Calculated properties

At the DFT (r2SCAN) level, interstitial F next to interstitial F in wurtzite GaN (P63mc) (in its lowest form at each charge) (remark: not checked against measurements) shows a relaxation volume in charge state -2 with the Fermi level at the valence band maximum of 17.3 Å^3, a relaxation volume in charge state -2 with the Fermi level at the conduction band minimum of 5.9 Å^3, a formation energy shift per percent of tensile biaxial (001) strain, q = -2, at E$_{F}$ = E$_{V}$ of -162 meV/%, a strain derivative of the defect formation energy for uniaxial stress along [100] (tensile strain positive), charge state -2, E$_{F}$ at the VBM, minimum over defect orientations of -61 meV/% and a maximum strain derivative of the defect formation energy over orientations, uniaxial tension along [100], charge state -2, Fermi level at the VBM of -42 meV/%.